Computed values

When Li3Cu3Nb2S8 (space group I213) is calculated with hybrid DFT (HSE06), the theoretical least direct gap is 2.99 eV.
We ran DFT (r2SCAN) on CuAc2CsSeS3 (space group Cmcm, orthorhombic) and found that its density is 5.67 g/cm³, its energy above competing phases is 10 meV/atom and its cohesive energy is 4.78 eV/atom.
We ran DFT (r2SCAN) on rubidium cadmium zinc phosphide (Rb2CdZnP2) (space group Pmm2, orthorhombic) and found that its formation energy is -0.49 eV/atom.
When BaP2O5F2 (space group C2, monoclinic) is calculated with DFT (LDA) (remark: without LO-TO splitting), the highest zone-center phonon frequency is 1256 cm-1.
We ran DFT (r2SCAN) on lanthanum ruthenium silicide (LaRuSi3) (space group I4mm, tetragonal) and found that its phonon-limited resistivity at 300 K is 27.1 μΩ cm.
We ran r2SCAN+rVV10 on NaBF4 (space group I41/a, tetragonal) and found that its theoretical least direct gap is 9.25 eV.
When bismuth magnesium hafnium oxide (Bi2MgHfO6) (space group P21/c, monoclinic) is calculated with DFT (r2SCAN), the density is 9.21 g/cm³ and the cohesive energy is 5.30 eV/atom.
We ran DFT (r2SCAN) on Ni3Mg2Si Laves phase and found that its resistivity at 300 K of a square wire 8 nm wide in r2SCAN is 16.5 μΩ cm.
We ran r2SCAN+rVV10 on Sb5O7I (space group P-62c, hexagonal) and found that its density is 5.62 g/cm³, its energy above competing phases is 11 meV/atom and its cohesive energy is 4.06 eV/atom. Measurements on Sb5O7I (phase not stated) find a density of 5.55 g/cm³.
When alpha-AlF3 (space group R-3c) is calculated with r2SCAN, of the electrons alone, at long wavelengths, the refractive index is 1.389 and the birefringence is 0.001. In the lab, AlF3 (R-3c) shows a refractive index of 1.376.
We ran DFT (r2SCAN) on GaLiGeSe4 (space group I-4, tetragonal) and found that its density is 4.34 g/cm³, its energy above competing phases is 5 meV/atom and its cohesive energy is 3.36 eV/atom.
We ran DFT (r2SCAN) on tantalum rhenium sulfide (TaReS) (space group P4/nmm, tetragonal) and found that its volume is 17.5 Å³/atom.
We ran DFT (r2SCAN) on TiGe2O6 (space group P42/mnm, tetragonal) and found that its formation energy is -2.29 eV/atom.
When Al4P2S3 (space group Cmc21, orthorhombic) is calculated with a calculation of effective masses (r2SCAN on HSE06's structure, without spin-orbit coupling), the hole mass in the lightest direction is 0.45 mₑ, the holes' distance to the next band at their edge is 0.03 eV, the electrons' least distance to the next band, among the states near their edge is 0.00 eV, the holes' least distance to the next band, among the states near their edge is 0.00 eV, the distance from the electrons' edge to the other spin's is 0.00 eV and the distance from the holes' edge to the other spin's is 0.00 eV.
When SrRh3Pb5 intermetallic (space group P6/mmm, hexagonal) is calculated with DFT (r2SCAN), the net magnetic moment is 0.00 μB/atom.
When GaTeI (space group P21/c, monoclinic) is calculated with rev-vdW-DF2, the density is 5.10 g/cm³ and the energy above competing phases is -27 meV/atom. Measurements on GaTeI (phase not stated) find a density of 4.75 g/cm³.
We ran DFT (r2SCAN) on yttrium silver scandium fluoride (YAg2ScF12) (space group P-1, triclinic) and found that its formation energy is -2.73 eV/atom.
When YRh2B2 (space group I4/mmm) is calculated with DFT (PBEsol), the phonon-limited resistivity at 300 K along the best direction is 16.51 μΩ cm, the ratio of the highest to the lowest resistivity by direction is 1.26 and the resistivity at 300 K of a square wire 8 nm wide is 28.3 μΩ cm.
We ran DFT (r2SCAN) on scandium cobalt phosphide (ScCoP) (space group Pnma, orthorhombic) (non-spin-polarized) and found that its volume is 13.5 Å³/atom.
We ran DFT (r2SCAN) on CuBi intermetallic (space group Pmma, orthorhombic) and found that its share of sunlight that a flat surface absorbs is 38 % and its ratio of the second-greatest to the greatest of the three principal plasma energies is 0.87.
We ran hybrid DFT (HSE06) on YCuAsI (space group P-3m1) and found that its net magnetic moment is 0.00 μB/atom.
When uranium iridium boride (UIr3B2) (space group P6/mmm, hexagonal) is calculated with r2SCAN+rVV10, the formation energy is -0.59 eV/atom.
We ran DFT (r2SCAN) on copper sulfide (CuS) (space group Cm, monoclinic) and found that its net magnetic moment is 0.00 μB/atom.
When δ-AlLiO2 is calculated with DFT (r2SCAN), the static dielectric constant is 14.4.
When La3Zn2Sb3O14 (space group R-3m) is calculated with DD-r2SCANH with spin-orbit coupling, the theoretical band gap is 5.07 eV.
When lithium chromium fluoride (Li2CrF5) (space group C2/m, monoclinic) is calculated with r2SCAN+U, the theoretical band gap is 3.63 eV.
When niobium sulfide (NbS) (space group P-6m2, hexagonal) is calculated with DFT (r2SCAN), the bulk modulus is 189 GPa, the shear modulus is 106 GPa and the Young's modulus is 267 GPa.
When cesium lithium thallium chloride (Cs2LiTl2Cl5) (space group I-4m2, tetragonal) is calculated with r2SCAN+rVV10, the theoretical band gap is 4.13 eV.
When Ta2Hg3O2F8 (space group C2/m, monoclinic) is calculated with r2SCAN+rVV10 with independent particles and HSE06's gap, at 589 nm, the birefringence at 589 nm, if that lies below the direct gap is 0.714 and the refractive index at 589 nm, if that lies below the direct gap is 2.04.
We ran DFT (r2SCAN) on AgLaOTe (space group P4/nmm) and found that its formation energy is -2.11 eV/atom.
When MoTcTe2 (space group P-6) is calculated with r2SCAN+rVV10, the formation energy is -0.26 eV/atom.
We ran DFT (r2SCAN) on radium lanthanum tantalum oxide (Ra2LaTaO6) (space group R-3m, rhombohedral) and found that its theoretical band gap is 3.90 eV.